Q: What does HSE06 on r2SCAN geometries give for a Zn atom (bonded to 4 O at 1.92 to 2.02 Å) (the higher in coupling of 2 such) in amorphous In-Zn oxide (In:Zn = 1:1) (defect-free, quenched sample 7) (remark: such values missed their lab check; a learned potential made the glass)?
A: The nuclear quadrupole coupling constant C_Q of ⁶⁷Zn is 25.2 MHz.

Q: What does r²SCAN give for a Zn atom (bonded to 4 O; 2.68 Å from the defect) at interstitial H (charge -1; as a hydroxyl; nearest metals Zn at 2.4 Å, Ga at 2.4 Å, Zn at 2.4 Å, Zn at 2.7 Å and Ga at 3.1 Å) in a-In–Ga–Zn–O with cation ratio In:Ga:Zn = 2:1:3 (remark: such values missed their lab check; a learned potential made the glass; it may ionize in a larger cell; metals trap two of the electrons, and in HSE06 such forms are almost never as stable as charge +1)?
A: The nuclear quadrupole coupling constant C_Q of ⁶⁷Zn is -12.9 MHz and the η (EFG) is 0.43.

Q: What does LAK on r2SCAN geometries give for a Zn atom (bonded to 4 O; 3.34 Å from the defect) at interstitial H (charge +1; as a hydroxyl; nearest metals Ga at 2.4 Å, Zn at 2.5 Å, Ga at 2.5 Å, Ga at 2.6 Å and Zn at 3.3 Å) in amorphous ternary oxide containing gallium and zinc in a mole ratio of 2 to 1 (remark: such values missed their lab check; a learned potential made the glass; the sign means little, as η is near 1)?
A: The nuclear quadrupole coupling constant C_Q of ⁶⁷Zn is -19.3 MHz.

Task: estimate the HSE06 on r2SCAN geometries result for a Zn atom (bonded to 4 O; 3.70 Å from the defect) at interstitial H (charge -1; as H on metal; nearest metals Zn at 1.6 Å, Zn at 2.0 Å, Zn at 3.2 Å, Ga at 3.2 Å and Zn at 3.5 Å) in amorphous ternary oxide containing gallium and zinc in a mole ratio of 1 to 1 (remark: such values missed their lab check; a learned potential made the glass; usually not the lowest form at this charge).
Answer: nuclear quadrupole coupling constant C_Q of ⁶⁷Zn 19.8 MHz